DFT results

Formula	Method	C-O bond length within the adsorbate [Å]
Al(CH3CH(CH2)CH3)(CH3O)* on D0₂₃-ZrAl3(110) (Al-terminated)	rev-vdW-DF2	1.44
Zr(CH3O)(MeCp) adsorbed on Si-terminated ZrSi2(021) (axes c < a < b)	rev-vdW-DF2	1.42